Simulation summary

HfMoCN (P31m), W substituting for Mo (3-fold site), 1 in 9 by r²SCAN+SOC => average DOS within approximately ±0.4 eV of the Fermi level 0.400 states/eV per atom